Computed values

SrIn₂I₈ in C2/m
functional: r²SCAN+rVV10
modulus of elasticity in shear: 4 GPa
Young's modulus E: 10 GPa